Simulation summary

non-crystalline InGaZnO4, Ga atom (bonded to 4 O; 2.79 Å from the defect) at interstitial H (charge -1; as a hydroxyl; nearest metals Zn at 2.4 Å, Zn at 2.5 Å, Zn at 2.6 Å, In at 2.6 Å and Ga at 2.8 Å); r2SCAN (remark: not checked against measurements; a learned potential made the glass; it may ionize in a larger cell; metals trap two of the electrons, and in HSE06 such forms are almost never as stable as charge +1; without the cell's charged background, about 0.2 eV higher per unit of positive charge; with the core hole its sign may differ); initial-state Ga 1s core-level binding energy shift relative to the Ga average in the defect-free film: -0.10 eV; initial-state contribution to the Ga 1s binding energy shift, referenced to the same atom with no defect present: 0.01 eV
gaseous RuI2(CO), name: carbonyldiiodoruthenium; binary-encounter-Bethe (BEB) theory on Hartree-Fock orbitals with an ωB97M-V threshold (remark: not checked against measurements; Hartree-Fock's electronic state may differ from DFT's); 10 eV total electron ionisation (EI) cross-section: 0.173 Å²; 12 eV total electron ionisation (EI) cross-section: 1.66 Å²; 15 eV total electron ionisation (EI) cross-section: 4.44 Å²; 20 eV total electron ionisation (EI) cross-section: 8.30 Å²; 30 eV total electron ionisation (EI) cross-section: 13.2 Å²; 50 eV total electron ionisation (EI) cross-section: 16.4 Å²
the aqueous equilibrium [VOF3(OH)(H2O)]⁻ ⇌ [VO2F3]²⁻ + H2O + H⁺; ωB97M-V/SMD//B3LYP-D4 with 12 explicit outer waters plus a DLPNO-CCSD(T) correction found without them (remark: the same calculation in ωB97M-V/SMD missed its lab check; the method's mean absolute error on like measurements is 1.9 log units; a large T1 diagnostic); pK_a at 25 °C: 0.0
Ir(111)-(2×2) with 0.25 ML of O in fcc sites, surface O atom (bonded to H, and to Si of the adsorbate; 2.0 Å above the adsorbate-free surface's top heavy atom) beside reacted SiH2Cl2 (split into ClHSi (on Ir and O), OH (with O from the slab, with no bond to the surface) and Cl (on Ir)), coverage 0.98 per nm²; r2SCAN+rVV10 (remark: other products may be lower); d_O-H: 0.96 Å; d(O–Si_ads): 1.64 Å
the gas-phase dissociation AsH(OMe) → AsH + OCH3; B2GP-PLYP-D3(BJ)//ωB97X-D3(BJ) (remark: not checked against measurements); BDE(0 K): 2.80 eV
OH- and H-passivated Si(100)-2×1 (one of each per dimer, OH lining one side of the row and H the other), Al atom (in AlCl; bonded to Cl, and to 2 O of the surface) of the adsorbed product of the step O-H* + O-AlCl2* → (O)2AlCl* + HCl (earlier: AlCl3 monomer binds at O-H and loses Cl as HCl), coverage 0.85 per nm²; HSE06 ΔSCF on r2SCAN+rVV10 geometries (remark: not checked against measurements; the product may have lower forms); Al 2p3/2 CLS relative to Al coordinated to 3 Cl in an isolated AlCl3 molecule: -2.74 eV
aqueous-phase reaction between Br2 and Al(OH)2(SbH2)(H2O) forming SbH2Br and AlBr(OH)2(H2O), undissociated molecules at 1 mol/L in pure water, no explicit solvent; ωB97M-V/C-PCM//B3LYP-D4 (remark: checked against only a few measurements); Gibbs free energy of reaction at 25 °C: -295.7 kJ/mol
amorphous Si44O66 (SiOₓ, x = 1.5), reaction Si-Si + H2O → Si-OH + H-Si of one molecule with one Si-Si bond, at one 2.41 Å bond picked for a low transition state, with the attacked Si bonded to 2 O and 2 Si, and the leaving Si to 4 Si at angles of 97°, 118° and 121° to the bond; r2SCAN+rVV10 (remark: this method missed its lab check on reaction energies; the glass is a bond-switching model); Gibbs free energy of reaction at 25 °C with each gas at 1 bar: 0.14 eV; Gibbs free energy of reaction at 400 °C with each gas at 1 bar: 0.77 eV; Gibbs free energy of reaction at 900 °C with each gas at 1 bar: 1.57 eV
amorphous mixed oxide of indium, gallium and zinc in the atomic proportions 5:1:3, Ga atom (bonded to 4 O at 1.83 to 1.90 Å), defect-free, quenched sample 2; LAK on r2SCAN geometries (remark: such values missed their lab check; a learned potential made the glass); C_Q(⁷¹Ga): 16.5 MHz
amorphous SiO2 with 4.1 OH per nm², reaction Ru(acac)2(CO)2 → Ru(acac)2(CO)* + CO (Ru(acac)2(CO)2 = bis(acetylacetonato)dicarbonylruthenium) at a full inhibitor layer of (dimethylamino)trimethylsilane (bound by SiMe3(NMe2) + H* → SiC3H9* + C2H7N; 2.8 per nm²), less one molecule per cell,, 1.45 nm² cell; optB88-vdW//r2SCAN+rVV10 (remark: not checked against measurements; an unconfirmed saddle; one patch of a glass that a learned potential made; the slab has a lower form); saddle-point energy relative to the isolated reactants: 0.98 eV; change in transition-state energy due to the inhibitor (inhibited − uninhibited, most favorable site on each): 0.51 eV
gaseous PhPO3H2, name: phenylphosphonic acid; ωB97M-V//ωB97X-D3(BJ); C 2p character of the orbital vacated on vertical ionization: 98 %; root-mean-square radius of the orbital emptied on vertical ionisation: 1.8 Å
SiF4 + Al(CH3)3 → SiF3CH3 + Al(CH3)2F (gas-phase ligand exchange); PW6B95-D3(BJ)//ωB97X-D3(BJ) (remark: not checked against measurements); ΔH_rxn at 298 K: -73.6 kJ/mol
bare Ru(0001) slab, (1,3-cyclohexadiene)(p-cymene)ruthenium adsorbed on a full inhibitor layer of acetylacetone (enol) (bound by Hacac → C5H7O2* + ½ H2; 2.5 per nm²), 1.57 nm² cell; rev-vdW-DF2//r2SCAN+rVV10 (remark: not checked against measurements); non-dissociative adsorption energy (negative if bound): -0.89 eV
sublimation Cu2(C10H17N2)2(s) → Cu2(C10H17N2)2(g) (C10H17N2 has SMILES CC1(C)CC2CC(C)(C)[N-]C2=N1), molecular crystal, space group Pbca, 4 formula units per primitive cell; rev-vdW-DF2 (remark: this method missed its lab check on differences between like compounds; this functional's sublimation energies depend on the pseudopotentials); E_sub (no ZPE or thermal corrections): 151.6 kJ/mol; enthalpy change on sublimation at 298 K: 149.0 kJ/mol; cohesive energy of the crystal relative to unrelaxed molecules: 152.5 kJ/mol; energy change on relaxing an isolated molecule from its crystal geometry: -0.9 kJ/mol
amorphous mixed oxide of indium, gallium and zinc in the atomic proportions 3:1:2, O atom (bonded to 1 Ga and 3 Zn at 1.91 to 2.02 Å), defect-free, quenched sample 1; r2SCAN with semicore states (remark: such values missed their lab check; a learned potential made the glass); ¹⁷O NMR quadrupolar coupling parameter C_Q: -1.98 MHz
cubic InP [No. 216], lithium replacing indium, charge -2; HSE06 (partly with r2SCAN force constants) + T-matrix (remark: not checked against measurements; the defect's scattering is probably a little low; a weak resonance can come from the cell's size; the change in the bonds probably reaches beyond the atoms calculated); frequency of resonant phonon scattering: 3.1 THz
gaseous CoCl(CO), name: carbonylchlorocobalt; CCSD(T)//ωB97X-D3(BJ) (remark: not checked against measurements); IP_vert: 9.31 eV; adiabatic ionization energy (AIE): 8.89 eV; VEA: 1.66 eV; adiabatic electron affinity: 1.99 eV; vertical detachment energy of the anion: 2.12 eV
amorphous mixed oxide of indium, gallium and zinc in the atomic proportions 2:1:1, O atom (bonded to 2 In and 1 Ga; 3.71 Å from the defect) at interstitial H (charge +1; as a hydroxyl; nearest metals Zn at 2.3 Å, Zn at 2.3 Å, In at 2.6 Å, Ga at 2.8 Å and In at 3.0 Å); r2SCAN (remark: not checked against measurements; a learned potential made the glass; without the cell's charged background, about 0.2 eV higher per unit of positive charge; with the core hole its sign may differ); initial-state O 1s core-level binding energy shift relative to the O average in the defect-free film: -0.56 eV; initial-state contribution to the O 1s binding energy shift, referenced to the same atom with no defect present: 0.07 eV
Hf0.5Zr0.5O2 in the tetragonal P42/nmc structure with Fe replacing 12.5% of the cations, charge-balanced by vacancies on 3.12% of the O sites, stress-free, one quasi-random Hf14Zr14Fe4O62 cell; r2SCAN (remark: not checked against measurements; the tetragonal cell is distorted, and is tetragonal only on average); average ion-clamped dielectric constant ε∞: 5.04
the Σ11 (332)[1-10] symmetric tilt grain boundary in bcc Nb; r2SCAN; largest interstitial void radius, measured to the nearest nucleus: 2.00 Å
gas-phase dissociation Rh(MeCp)(CO) → Rh(MeCp) + CO; PBE0-D3(BJ)//ωB97X-D3(BJ) (remark: not checked against measurements; a ground state's spin is unsure); BDE(0 K): 2.12 eV
zinc-blende InSb [F-43m], interstitial N, with the pure elements as reservoirs; r2SCAN+rVV10 with HSE06 band edges (remark: an unsure finite-size correction; a lower state may be missing; not checked against measurements); formation energy with the Fermi level at midgap: 2.84 eV; most stable charge state with the Fermi level at midgap: 0.00 e
the reaction Ti(N(CH3)2)2(HCl)NCl* → Ti(N(CH3)2)2NCl* + HCl* on N/Ti-terminated TiN(100); r2SCAN+rVV10//rev-vdW-DF2 (remark: the same calculation in rev-vdW-DF2 missed its lab check; the barrier may be far too high, as the path may not begin at the reactant's lowest pose; a reactant or product has no intact minimum); ETS − EIS, with the adsorbed reactant as initial state: 0.92 eV
gas-phase reaction Ru2Cl4(CO)6 → 2 RuCl2(CO)3; r2SCAN-D4//PBE0-D3(BJ) (remark: not checked against measurements); dissociation enthalpy (T = 298 K): 191.3 kJ/mol
polar orthorhombic (Pca21) HfO2 with Ba on 3.12% of the cation sites and compensating vacancies on 1.56% of the O sites, stress-free, one quasi-random Hf31BaO63 cell; HSE06 (remark: not checked against measurements); a lattice parameter: 5.267 Å; lattice constant b: 5.039 Å; c-axis lattice constant: 5.090 Å
Nb replacing Ti at the 180° (100) DW in tetragonal-phase BaTiO3, with a and b clamped to SrTiO3, charge +1, defect at (0.5, 0.5, 0.5) of the non-polar parent's cell, one defect per 65 Å² of wall; r2SCAN on r2SCAN+rVV10 geometries (remark: not checked against measurements; uncorrected for its images' field, which can attract the wall); defect–wall interaction energy, with attraction counted as positive: 0.003 eV; unsigned energy difference of the defect between the two domains: 0.000 eV
baddeleyite-type HfO2, hydrogen interstitial defect, charge -1; PBEsol; H–O distance to the 2nd nearest O atom: 2.13 Å; H–O stretching force constant for the 2nd nearest O atom: 3.5 eV/Å²; H–O distance (3rd nearest O atom): 2.13 Å; H–O bond-stretching force constant k (3rd closest O atom): 2.9 eV/Å²; d(H–O) for the 4th nearest O atom: 2.28 Å; spring constant along the line from hydrogen to the 4th closest oxygen atom: 2.4 eV/Å²
tetragonal rutile SnO2, titanium–vacancy complex (Ti(Sn)–V(Sn)), in the lowest form on its migration path; HSE06 (remark: not checked against measurements); lowest of the three principal elastic dipole components, charge -4, Fermi level pinned to the VBM (positive = lattice dilation): 7.5 eV; intermediate principal value of the elastic dipole tensor (positive = expansive) for charge state -4, Fermi level at the VBM: 9.3 eV; highest principal component of the elastic dipole tensor, P_max (charge state -4, Fermi level at the valence band maximum, positive for expansion of the host): 11.1 eV
an isolated pair of neutral S and Sc atoms, lowest electronic state found, spin-unrestricted; scalar-relativistic CCSD(T) (remark: unlike r2SCAN's); 2M_S at R = 1.2 Å: 1
the aqueous cleavage of the Si-C bond of SiF3-CH3 (a cluster model of a low-k organosilicate) by HF2⁻, 2 further explicit waters, etchant at 1 mol/L, associative path; ωB97M-V/SMD//B3LYP-D4 (remark: this method missed its lab check); ΔG of the reactant complex vs. separated reactants (25 °C): 26.6 kJ/mol; Gibbs free energy of the first transition state (Si-F bond formation and H transfer) relative to the separated reactants at 25 °C: 30.7 kJ/mol; free-energy difference at 25 °C (first intermediate, an adduct, minus separated reactants): 6.3 kJ/mol; ΔG(separated reactants → adduct Int2) at 25 °C: 38.7 kJ/mol; Gibbs energy of the third transition state relative to the separated reactants (Si-C breaks and H transfer, 25 °C): 115.2 kJ/mol; relative free energy of the product complex (PC) at 25 °C, with the sum of the isolated reactants set to zero: -122.0 kJ/mol
wurtzite GaN, germanium–fluorine complex (Ge(Ga)–F(i)), in its lowest form at each charge; HSE06 (remark: the pair may not be bound; not checked against measurements); relaxation volume for q = +2, EF at the VBM: 11.8 Å^3; relaxation volume of the defect with charge +2, electron chemical potential at the CBM: 24.0 Å^3; strain derivative of the defect formation energy, dE_f/dε, for biaxial tension in the (001) plane, q = +2, EF at the VBM: -136 meV/%; dE_f/dε for uniaxial stress ∥ [100] (ε > 0 in tension, q = +2, EF = E_VBM, min. over orientations): -59 meV/%; max ∂E_form/∂ε for [100] uniaxial stress, tension positive, maximum taken over orientations, charge state q = +2, εF = VBM: -32 meV/%
tausonite (SrTiO3), sulfur replacing oxygen; r2SCAN; Bader charge on S for defect charge state q = +4: 1.16 e; Bader charge on S for defect charge state q = 0: -1.19 e